{"formula": "CdCoOS", "sg": "P4/nmm", "case": "(100) surface plane, 11.2 Å film", "xc": "DFT-LDA", "electron work function [eV]": 4.76}
{"formula": "Pd8Au2Te", "sg": "C2/m", "case": "(110) surface, 11.6 Å film", "xc": "hybrid DFT (HSE06)", "DOS within ~0.2 eV of EF [states/eV per atom]": 0.377}
{"formula": "Sr4Te3", "sg": "R-3m", "case": "(10-11) surface, 11.9 Å film", "xc": "mBEEF", "remark": "doubtful: it includes the strain energy of another functional's geometry", "surface energy γ [J/m2]": 0.73}
{"formula": "AuNiSb", "sg": "F-43m", "xc": "HISS+SOC", "calculated band gap [eV]": 0.00}
{"formula": "YPtNi", "sg": "P6̄2m", "case": "(101̄0) surface plane, 17.6 Å film", "xc": "r²SCAN+rVV10", "electron work function [eV]": 3.46}
{"formula": "CdP2", "sg": "Pna21", "case": "Ir substituting for Cd, 1 in 16", "xc": "DFT (r2SCAN)", "substitution energy E_sub [eV]": 1.24}
{"formula": "Mg₂La₃In₄", "sg": "C2/m", "case": "(010) surface plane, 7.4 Å film", "xc": "DFT (r2SCAN)", "electron work function [eV]": 3.60}
{"formula": "LiNbO₂", "sg": "R3m", "case": "(112̄0) surface plane, 7.2 Å film", "xc": "DFT (r2SCAN)", "surface energy γ [J/m2]": 2.43}
{"formula": "Ti₂FeCoSb₂", "sg": "R3m", "xc": "DFT (r2SCAN)", "remark": "doubtful", "volume per atom [Å3/atom]": 17.3}
{"formula": "MgMnZn₆", "sg": "Amm2", "case": "(010) surface plane, 12.4 Å film", "xc": "AM05", "net spin moment [Bohr magnetons per atom]": 0.32}
{"formula": "TaW4", "sg": "I4/m", "xc": "MGGAC", "calculated band gap [eV]": 0.00}
{"formula": "LaAg9Zn3", "sg": "P-1", "case": "Cd substituting for Ag (10-fold site), 1 in 18", "xc": "N12", "DOS within ~0.4 eV of EF [states/eV per atom]": 0.434}
{"formula": "Sr4Cu2Al3", "sg": "C2/m", "xc": "DFT (r2SCAN)", "DOS within ~0.2 eV of EF [states/eV per atom]": 0.620}
{"formula": "Cu3GeO4", "sg": "Pmn21", "xc": "DFT-LDA", "net spin moment [Bohr magnetons per atom]": 0.00}
{"formula": "Ti₃VC₂P₂", "sg": "P3m1", "case": "substitutional W impurity at the vanadium site, 1 in 4", "xc": "rev-vdW-DF2", "remark": "doubtful: it includes the strain energy of another functional's geometry", "substitution energy E_sub [eV]": 0.52}
{"formula": "Hf₃VCN₃", "sg": "Amm2", "case": "neutral vacancy on the vanadium sublattice, 32-atom cell", "xc": "r²SCAN+rVV10", "DOS within ~0.4 eV of EF [states/eV per atom]": 0.213, "spin polarization near the Fermi level [%]": 6.04, "total magnetic moment per cell [μB]": 4.782, "maximum site-projected spin moment [μB]": 1.639}